Simulation summary

With GGA-PBEsol, we obtain for KLaHfTiO$_{6}$ (F$\bar{4}$3m) (at 12 GPa) (remark: doubtful) a harmonic mean of the directional hole effective masses of 1.229 mₑ.
Calculations on β-Si$_{3}$N$_{4}$ (at 6 GPa) with HSE06@PBE yield a computed lowest direct bandgap of 6.121 eV. In experiments on Si3N4 (γ, spinel, Fd-3m) at ambient pressure, the band gap is 5.05 eV (direct).
With MACE-MPA-0 (machine-learned potential), we obtain for HfZrMo$_{4}$N$_{6}$ (P3m1) a V/N of 10.8 Å³ per atom.
Calculations on Pt$_{7}$Cu (Fm$\bar{3}$m) with GGA-PBEsol yield a N(E) within ~0.2 eV of E$_{F}$ of 1.260 states/eV per atom, a VRH shear modulus G of 89.53 GPa, a Hill-averaged Young's modulus of 242.3 GPa, an elastic tensor component C$_{11}$ of 365.0 GPa, an elastic tensor component C$_{12}$ of 230.3 GPa and an elastic tensor component C$_{44}$ of 108.3 GPa.